Simulation summary

| Formula | Space group | System | Method | Remark | Result |
|---|---|---|---|---|---|
| Ta₄Ni | I4/m | - | r²SCAN | - | DOS within ~0.2 eV of E_F 1.046 states/eV per atom; Voigt–Reuss–Hill shear modulus 46.55 GPa; Young's modulus (Voigt–Reuss–Hill average) 129.8 GPa; C11 266.7 GPa; C12 174.8 GPa; C13 173.0 GPa |
| Sr3C | Cmme | at 1.5 GPa | optB88-vdW | - | DOS within ~0.2 eV of E_F 1.006 states/eV per atom |
| BaSrAu₃Al₄As | Pmm2 | - | r²SCAN | - | DOS within ~0.2 eV of E_F 0.454 states/eV per atom |
| LaPo | Fm3̄m | - | r²SCAN | - | DOS within ~0.2 eV of E_F 0.763 states/eV per atom; mean Fermi velocity ⟨v_F⟩ 6.064 10⁵ m/s |
| Fe₂AsI | R3m | - | r2SCAN+rVV10 | - | DOS within ~0.2 eV of E_F 0.423 states/eV per atom; mean Fermi velocity ⟨v_F⟩ 2.330 10⁵ m/s; spin polarisation near the Fermi level -35.81 %; maximum atom-resolved spin moment 2.931 μ_B |
| Nb6MoOs | Pmmm | - | optB88-vdW | - | DOS within ~0.2 eV of E_F 0.664 states/eV per atom |
| HgZn4As3 | R-3m | - | vdW-DF-C09 | - | DOS within ~0.2 eV of E_F 0.269 states/eV per atom |
| TaAg | P4/nmm | on the lattice of TaPd | r2SCAN+SOC | - | DOS within ~0.2 eV of E_F 0.842 states/eV per atom |
| ZrIr₆Al | P4/mmm | -1% uniaxial strain along [001] | HSE | - | DOS within ~0.2 eV of E_F 0.576 states/eV per atom; strain energy per atom 1.062 meV atom⁻¹; axial stress under uniaxial loading (tensile positive) -2.349 GPa |
| MnGeSe₃ | Cmcm | - | MGGAC | - | DOS within ~0.2 eV of E_F 0.518 states/eV per atom; spin polarisation near the Fermi level 40.70 %; maximum atom-resolved spin moment 3.959 μ_B |
| La₃Mg₄Lu | P4/mmm | +2.25% biaxial strain in the (001) plane, other dimensions held | GGA-PBEsol | - | DOS within ~0.2 eV of E_F 1.074 states/eV per atom; strain energy per atom 7.524 meV atom⁻¹; avg. in-plane stress (+ = tension) 1.710 GPa |
| Au₅NiBi | P4/mmm | - | HISS | - | DOS within ~0.2 eV of E_F 0.345 states/eV per atom; C11 139.9 GPa; C12 107.1 GPa; C13 93.34 GPa; C33 150.7 GPa; C44 33.81 GPa |
| Ru₄CuGa₅ | P4/mmm | - | LDA | - | DOS within ~0.2 eV of E_F 0.641 states/eV per atom |
| LaMn₂Sn₂ | I4/mmm | - | GGA-PBEsol | not the ground state | DOS within ~0.2 eV of E_F 0.964 states/eV per atom; spin polarisation near the Fermi level -42.49 %; maximum atom-resolved spin moment 3.408 μ_B; magnetocrystalline anisotropy energy (positive for an easy axis) 0.051 meV atom⁻¹; volumetric magnetocrystalline anisotropy K_mc (positive for easy axis, negative for easy plane) 0.363 MJ/m³; M_orb for the most magnetic atomic species 0.024 μ_B |
| Sc₂CoGaGe | C2/m | on the lattice of Sc2CoSiGe | r²SCAN | - | DOS within ~0.2 eV of E_F 0.616 states/eV per atom |
| Hg₂ZnTe₃ | Immm | on the lattice of Cd2ZnTe3 | GGA-PBEsol | - | DOS within ~0.2 eV of E_F 0.526 states/eV per atom |
| Zr2Ta5 | I4/mmm | - | vdW-DF | - | DOS within ~0.2 eV of E_F 1.386 states/eV per atom |
| CaRhSe₃ | Cmcm | +2% biaxial strain in the (001) plane | GGA-PBEsol | - | DOS within ~0.2 eV of E_F 0.528 states/eV per atom; strain energy per atom 6.084 meV atom⁻¹; avg. in-plane stress (+ = tension) 2.330 GPa |
| Ti | P6/mmm | +0.5% uniaxial strain along [0001] | HSE12s | doubtful: the average over energy may be far from the value at the Fermi level itself, and can even change the other way | DOS within ~0.2 eV of E_F 0.497 states/eV per atom |
| CaCoNiGe₂ | I4̄m2 | - | GGA-PBEsol | - | DOS within ~0.2 eV of E_F 0.650 states/eV per atom; spin polarisation near the Fermi level 2.58 %; Voigt–Reuss–Hill shear modulus 51.98 GPa; Young's modulus (Voigt–Reuss–Hill average) 133.0 GPa; C11 168.6 GPa; C12 46.86 GPa |
| Ta₃W₃Mo₂ | Immm | -1.2% uniaxial strain along [001] | HISS | - | DOS within ~0.2 eV of E_F 0.423 states/eV per atom; strain energy per atom 2.422 meV atom⁻¹; axial stress under uniaxial loading (tensile positive) -3.862 GPa |
| MoP₂ | C2/m | -2.4% uniaxial strain along [001] | GGA-PBEsol | - | DOS within ~0.2 eV of E_F 0.264 states/eV per atom; strain energy per atom 8.379 meV atom⁻¹; axial stress under uniaxial loading (tensile positive) -7.546 GPa |
| Au₃Ni₄In₂ | C2/m | - | AM05 | - | DOS within ~0.2 eV of E_F 0.519 states/eV per atom |
| Fe₂Ni₃Cu | P4/mmm | +1.5% biaxial strain in the (110) plane | GGA-PBEsol | - | DOS within ~0.2 eV of E_F 0.754 states/eV per atom; spin polarisation near the Fermi level -39.99 %; maximum atom-resolved spin moment 2.528 μ_B; strain energy per atom 3.034 meV atom⁻¹; avg. in-plane stress (+ = tension) 2.832 GPa |